## tetragonal CuGeSiBAs4 (I-4)
r2SCAN results
atomic volume: 19.1 Å³/atom

## Ba2AuP (Fm-3m), temperature: 600, bands: hse06, carriers: electrons, doping: 19
phonons at Γ and the response to a field (r2SCAN) results
zero-frequency dielectric constant ε(0) given to AMSET: 32.9
effective polar phonon energy: 25 meV

## tetragonal PaAsSe (P4/nmm)
r2SCAN+rVV10 results
atomic volume: 22.5 Å³/atom

## tetragonal Y5SiS4(310) surface (I4/m)
r2SCAN results
surface energy γ: 0.74 J/m^2

## tetragonal Al4CON2 (I-42m)
r2SCAN results
ρ: 3.16 g/cm³
ΔE vs. competing phases: 73 meV per atom
crystal binding energy relative to isolated atoms: 5.80 eV per atom

## hexagonal Fe3Sn (P63/mmc)
OFR2 results
largest atomic magnetic moment: 2.42 μB
μ_0M_s: 1.51 T
magnitude of the spin polarisation P at the Fermi energy: 8 %
E(lowest non-FM order) − E(FM): 46 meV per magnetic atom
expt.: ordered moment = 2.27 μB (D0_19, for Fe, 77 K), saturation magnetisation = 1.48 T (300 K)

## La4As3 (I-43d)
linear response in PBEsol results
electron-phonon coupling constant λ: 0.77

## Y5As3 (P63/mcm)
r2SCAN results
remark: the magnetic order is undecided
net magnetic moment μ: 0.00 Bohr magnetons per atom